First-principles data

With DD-r2SCAN, we obtain for vanadium on the Al site in sapphire (alumina) (lowest-energy structure taken separately for each charge) (remark: not checked against measurements) a charge-state +1 relaxation volume, Fermi level pinned to the valence band edge of 3.0 Å³ and a relaxation volume (charge state +1, electron reservoir at the CBM) of 11.1 Å³.

With RPBE//rev-vdW-DF2, we obtain for the reaction SiHI2* → SiHI* + I* on Si-terminated Mo5Si3(110) (remark: not checked against measurements) an energy of reaction with all species adsorbed separately of -0.46 eV.

With GGA-PBEsol, we obtain for Mo adatom on monolayer WS2, biaxial tensile strain ε = 1.5%, single-adatom limit (remark: the same calculation in r2SCAN+rVV10 missed its lab check on metal adatoms; the adatom is metastable, as it's lower once it enters or rearranges the surface; functionals disagree on its spin) an adatom adsorption energy E_ads (gas-phase atom as zero, negative if bound) of -1.674 eV.

Calculations on O_{P} in zinc blende gallium phosphide (space group F-43m, #216) (defect charge +1, point group C3v) with RPBE at r2SCAN's lattice yield a mean O–Ga distance over 3 neighbors of the defect O atom in a 64-site cell with one k-point of 2.072 Å.

Calculations on the reaction Ir(C2H4)2(acac)* → Ir(CH3C(O)CC(CH3)O)(C2H4)2* + H* on Ir(211) precovered with 7.7 CO per nm² (1.82 nm² cell, acac: acetylacetonate) with RPBE//rev-vdW-DF2 (remark: the reactant is unbound in this method, so this means little) yield a reaction barrier measured from the adsorbed reactant of 1.42 eV.

Calculations on zinc blende AlN co-doped with 8.33% Zn and 8.33% Sn on the cation sites (zero stress, one Al40Zn4Sn4N48 special quasirandom structure (SQS)) with r2SCAN+rVV10 (remark: not checked against measurements) yield a cell parameter a of 4.428 Å.

With HSE, we obtain for Os_{Al} in wurtzite aluminum nitride (space group P63mc, #186) (charge -1, spin 1, about C3v symmetry, nucleus: N with 4 Al at 1.88 to 1.90 Å, 3.61 Å from the atom with the most spin, mean of 3 alike) a p-orbital spin population in the atom's PAW sphere of 0.004 electrons.

Calculations on the gas-phase dissociative ionization e⁻ + Zn(SMe) → Zn + SMe⁺ (rearranged) + 2 e⁻ with r2SCAN-D4//ωB97X-D3(BJ) (remark: not checked against measurements) yield a thermochemical threshold at 0 K of 9.09 eV.